| Compound | Space group | Theory | Result |
|---|---|---|---|
| VRu$_5$ | Cmmm, #65 | r²SCAN | lowest Γ-point phonon frequency excluding acoustic modes (imaginary reported as negative) 128.5 cm^-1 |
| TaW$_2$CN$_2$ | Cm, #8 | GGA-PBEsol | lowest Γ-point phonon frequency excluding acoustic modes (imaginary reported as negative) 166.5 cm^-1; electron-phonon coupling strength λ 0.442; electron mean free path at room temperature 7.398 nm |
| TlNaTeBr$_4$Cl$_2$ | C2, #5 | HSE12 | lowest Γ-point phonon frequency excluding acoustic modes (imaginary reported as negative) 16.73 cm^-1 |
| PdGe | P2$_1$3, #198 | optB88-vdW | lowest Γ-point phonon frequency excluding acoustic modes (imaginary reported as negative) 58.93 cm^-1 |